Calculated properties

monoclinic ordered BeSnAs1.5P0.5 (C2), conduction electrons | HSE06+SOC | (PF/τ)_max (300 K) 14 ×10¹⁰ W/(m K² s) | (PF/τ)_max (600 K) 49 ×10¹⁰ W/(m K² s) | (PF/τ)_max (900 K) 96 ×10¹⁰ W/(m K² s)
Y7CoI12 (R-3) | r2SCAN+rVV10 and r2SCAN | average ħω_LO 19 meV
monoclinic S1 Se5 Sr6 (C2/m), at 600 kelvin | r2SCAN+rVV10 | lattice thermal conductivity 4.3 W/(m·K) | kL (no isotope scattering) 4.4 W/(m·K) | lattice thermal conductivity at a grain size of 100 nm 3.2 W/(m·K) | phonon thermal diffusivity Dph 3.1 mm²/s | constant-volume volumetric heat capacity ρc_v 1.38 MJ/(m³ K) | Cv-weighted anharmonic phonon linewidth as % of frequency 2.2
tetragonal Si2 Ta1 (I4/mmm) | r2SCAN | ħω_max 45 meV
trigonal ordered Mg0.5Zn0.5S (P3m1) | r2SCAN | highest polar longitudinal optical phonon frequency 416 1/cm
orthorhombic S5 U2 Zr1 (Pnma) | r2SCAN | centroid of the U-projected phonon DOS 84 1/cm | centroid of the Zr-projected phonon DOS 161 1/cm | centroid of the S-projected phonon DOS 239 1/cm
Zn2SiO4 phase III, at 600 kelvin | r2SCAN | median phonon mean free path for heat conduction 46 nm | median vg (heat carriers) 2.8 km/s | median relaxation time of heat-carrying phonons 16 ps
BaCu8P4 (I4/m) | r2SCAN | highest lattice vibrational frequency 361 1/cm | mean phonon frequency 174 1/cm | Debye temperature from the mean phonon frequency 333 K | width of the largest phonon bandgap 42 1/cm | energy of zero-point lattice vibrations 32.3 meV atom⁻¹ | constant-volume specific heat (Cv, 298 K) 0.392 J g⁻¹ K⁻¹
Fe6GaSi (P4/mmm) | r2SCAN | one-dimensional rms displacement of Fe atoms at 0 K 0.040 Å | one-dimensional rms displacement of Ga atoms at 0 K 0.038 Å | one-dimensional rms displacement of Si atoms at 0 K 0.048 Å
MAX-phase Ta2GaC, Ta 4f XPS peak, reference: tantalum, in space group 229 | r2SCAN | BE relative to EF 23.04 eV | XPS chemical shift 1.44 eV | initial-state component of the XPS chemical shift 1.34 eV | screening correction to the initial-state core-level shift 0.10 eV
hexagonal Se2 W1 (P-6m2) | r2SCAN+rVV10 and r2SCAN | C11 201 GPa | C12 44.0 GPa | C13 13.5 GPa | C33 40.7 GPa | C44 9.6 GPa
CoSb2-type RhP2 | r2SCAN | average static dielectric constant 25.1 | average polar optical phonon (POP) energy 45 meV | mean phonon frequency 38 meV
orthorhombic Bi1 In1 Te1 (Pnma), at 600 kelvin | r2SCAN+rVV10 | median phonon mean free path for heat conduction 24 nm | median vg (heat carriers) 1.2 km/s | median relaxation time of heat-carrying phonons 18 ps
hexagonal B3 Ru2 (P6_3/mmc), at 600 kelvin | r2SCAN (remark: metallic, and in good metals electrons carry most of the heat; by r2SCAN, their part is 140 W/(m K) at 300 K; the lattice part leaves out scattering by electrons, so may be too high) | lattice thermal conductivity 40 W/(m·K) | kL (no isotope scattering) 48 W/(m·K) | lattice thermal conductivity at a grain size of 100 nm 25 W/(m·K) | phonon thermal diffusivity Dph 10 mm²/s | constant-volume volumetric heat capacity ρc_v 3.96 MJ/(m³ K) | Cv-weighted anharmonic phonon linewidth as % of frequency 0.64
tetragonal Ag1 F3 Rb1 (I4/mcm) | r2SCAN+SOC (remark: The undoped crystal's own electrons and holes change the coefficient by 10 μV/K or more up to 10²¹ per cm³ at 300 K, up to 10²¹ at 600 K and up to 10²¹ at 900 K, and the second set's often at heavier doping and lower temperature too. Those values, of which some even have their sign reversed, hang on the overlap, and on giving electrons and holes the same relaxation time. r2SCAN can close a real gap. HSE06 gives these bands no gap) | intrinsic σ/τ at 300 K 130 ×10¹⁸ per Ω m s | intrinsic σ/τ at 600 K 130 ×10¹⁸ per Ω m s | intrinsic σ/τ at 900 K 130 ×10¹⁸ per Ω m s
orthorhombic O1 Si1 Sr3 (Imma), conduction electrons | HSE06+SOC | 300 K Seebeck coefficient when doped to 1e+18 carriers per cubic centimeter -366 μV/K | 300 K Seebeck coefficient when doped to 1e+19 carriers per cubic centimeter -184 μV/K | 300 K Seebeck coefficient when doped to 1e+20 carriers per cubic centimeter -62 μV/K
monoclinic F1 O3 Se1 Y1 (P2_1/m), mobile holes (h⁺) | HSE06+SOC | 300 K Seebeck coefficient when doped to 1e+18 carriers per cubic centimeter 672 μV/K | 300 K Seebeck coefficient when doped to 1e+19 carriers per cubic centimeter 474 μV/K | 300 K Seebeck coefficient when doped to 1e+20 carriers per cubic centimeter 278 μV/K | 300 K Seebeck coefficient when doped to 1e+21 carriers per cubic centimeter 106 μV/K
orthorhombic Bi1 Ca2 Mg1 Sb1 (Cmc2_1) | r2SCAN+rVV10 and r2SCAN | C44 19.2 GPa | C55 32.1 GPa | C66 36.1 GPa
palladseite (Pd17Se15), at 600 kelvin | r2SCAN | cubic-to-harmonic force ratio in percent at classical thermal displacements 29 | 100 × τ_4ph⁻¹/τ_total⁻¹ for heat-carrying modes 21 | coherence contribution to lattice thermal conductivity in percent 42
monoclinic S1 Se1 (C2) | r2SCAN+rVV10 and r2SCAN | αe 0.088 | conduction-band polaron binding energy 1.9 meV | polaron effective mass m*p (electron) 0.64 mₑ | hole Fröhlich parameter αh 0.096 | hole polaron binding energy 2.0 meV | polaron mass for holes 0.85 mₑ
BaSi2P2 (P42mc) | r2SCAN | one-dimensional rms displacement of Ba atoms at 0 K 0.042 Å | one-dimensional rms displacement of Si atoms at 0 K 0.049 Å | one-dimensional rms displacement of P atoms at 0 K 0.051 Å
orthorhombic C8H6CdCl2N4 (Cmcm), mobile holes (h⁺) | r2SCAN+SOC | (PF/τ)_max (300 K) 7.7 ×10¹⁰ W/(m K² s) | (PF/τ)_max (600 K) 9.1 ×10¹⁰ W/(m K² s) | (PF/τ)_max (900 K) 10 ×10¹⁰ W/(m K² s)
monoclinic Bi1 Rb2 Tl1 (P2_1/m) | r2SCAN+rVV10 | vibrational Helmholtz free energy at 50 K 7 meV atom⁻¹ | vibrational Helmholtz free energy at 100 K -6 meV atom⁻¹ | vibrational Helmholtz free energy at 200 K -49 meV atom⁻¹ | vibrational Helmholtz free energy at 298 K -104 meV atom⁻¹ | vibrational Helmholtz free energy at 600 K -318 meV atom⁻¹ | vibrational Helmholtz free energy at 1000 K -661 meV atom⁻¹
layered hexagonal MgMoN2, Mo 3d XPS peak, reference: molybdenum, in space group 229 | r2SCAN | binding energy relative to the valence band maximum 229.71 eV | XPS chemical shift 1.81 eV | initial-state component of the XPS chemical shift 1.37 eV | screening correction to the initial-state core-level shift 0.45 eV
rhombohedral Ca3 O6 Rh1 Sc1 (R-3c) | r2SCAN | αe 5.73 | hole Fröhlich parameter αh 3.19 | hole polaron binding energy 205 meV | polaron mass for holes 3.6 mₑ | average ħω_LO 62 meV
rhombohedral B36 C1 Ca3 Si9 (R3m) | r2SCAN (remark: signs depend on the cell's orientation) | e15 -0.01 C/m² | e22 0.00 C/m² | e31 0.00 C/m² | e33 -0.01 C/m²
trigonal Co1 F6 Mg1 Sr1 (P-31c) | r2SCAN+U | net magnetic moment μ 0.33 μB/atom
monoclinic O6 Pb1 V2 (C2/m), at 300 kelvin | r2SCAN+rVV10 | lattice thermal conductivity κl in the b direction 4.0 W/(m·K)
orthorhombic Cs1 Dy1 Se3 Zn1 (Cmcm) | r2SCAN+rVV10 | one-dimensional rms displacement of Cs atoms at 298 K 0.147 Å | one-dimensional rms displacement of Dy atoms at 298 K 0.100 Å | one-dimensional rms displacement of Zn atoms at 298 K 0.115 Å | one-dimensional rms displacement of Se atoms at 298 K 0.103 Å
orthorhombic Cu4 Sc3 Si4 (Immm) | r2SCAN | electron–phonon mass-enhancement parameter λ 0.14 | relative contribution of the three lowest phonon branches to λ 16 % | Tc 0.00 K | Tc (anisotropic) 0.00 K | γ (with electron-phonon mass enhancement) 5.8 mJ/(K² mol of formula units) | DOS at EF summed over both spin channels 0.20 per eV per atom
orthorhombic-I HfO2 | r2SCAN | fixed-lattice el-ph contribution to dE_g/dT at 300 K -0.65 meV/K | electron-phonon zero-point renormalization of the band gap (fixed lattice) -491 meV | phonon-induced band gap shift at 300 K (fixed lattice, including zero-point motion) -595 meV
Ag2VO2(AsO4) (P-1) | r2SCAN+SOC (remark: The undoped crystal's own electrons and holes change the coefficient by 10 μV/K or more up to 10¹⁸ per cm³ at 900 K, and the second set's often at heavier doping and lower temperature too. Those values hang on the gap, and on giving electrons and holes the same relaxation time. r2SCAN usually makes a gap too narrow. HSE06 gives these bands a gap of 2.88 eV; The holes are so heavy that they may hop rather than move in bands, which the calculation assumes) | intrinsic σ/τ at 900 K 0.00052 ×10¹⁸ per Ω m s